[TPSS] Ge2Si [P2_1], (001) surface, 11.7 Å thick hydrogen-passivated film: VBM depth below vacuum = 4.9 eV
[GGA-PBEsol] TiCoAl [P6_3/mmc]: lowest zone-centre optic mode frequency (negative when imaginary) = 54.38 cm^-1
[MS2] Hf3Si2 [P4/mbm]: density of states N(E) averaged over approximately E_F ± 0.4 eV = 0.659 states/eV per atom
[GGA-PBEsol] Mg4IrRh3 [R-3m], (10-10) surface, 6.3 Å film: WF = 4.2 eV